formula & symmetry & method & result \\
\hline
ordered K$_{0.75}$Rb$_{0.25}$Br & Cmmm & DFT-r2SCAN & min. optical phonon freq. at Γ (imag. as negative) 38.68 cm⁻¹; average high-frequency dielectric constant 2.435; long-wavelength index of refraction (isotropic average) 1.561 \\
Pb$_{6}$CdTe$_{7}$ & I4/mmm & DFT-PBEsol & CBM effective mass 0.15 m₀ \\